Calculated properties

We ran r²SCAN+SOC on the (100) surface of LaSH (space group P4/nmm) (16.3 Å film) (remark: doubtful: it includes the strain energy of another functional's geometry) and found that its surface energy is 1.03 J/m².